DFT results

At the HSE level, the N–N complex (NO–NO) in polar orthorhombic HfO2 (Pca21) (charge -1, spin 1/2, on the O site with 3 Hf at a mean 2.10 Å and the O site with 4 Hf at a mean 2.18 Å, about C1 symmetry, nucleus: O with 3 Hf at 2.02 to 2.16 Å, 2.71 Å from the atom with the most spin) (remark: this charge is never the stable one; the electron may be partly the host's own) shows a smallest-magnitude principal value of the ¹⁷O hyperfine tensor of -3.95 MHz, an intermediate-magnitude principal value of the ¹⁷O hyperfine tensor of -4.01 MHz, a principal component of A(¹⁷O) with the largest absolute value of -19.7 MHz and a core correction A1c to the ¹⁷O Fermi-contact hyperfine coupling of 4.10 MHz.
At the HSE level, the vacancy–Ti complex (VO–TiZr) in m-ZrO2 (charge -1, spin 1/2, on the O site with 3 Zr at a mean 2.09 Å, about C1 symmetry, nucleus: O with 3 Zr at 2.12 to 2.26 Å and 1 Ti at 2.18 Å, 2.18 Å from the atom with the most spin) shows a smallest-magnitude principal value of the ¹⁷O hyperfine tensor of -0.57 MHz, an intermediate-magnitude principal value of the ¹⁷O hyperfine tensor of 2.03 MHz, a principal component of A(¹⁷O) with the largest absolute value of 6.91 MHz and a core correction A1c to the ¹⁷O Fermi-contact hyperfine coupling of -0.44 MHz.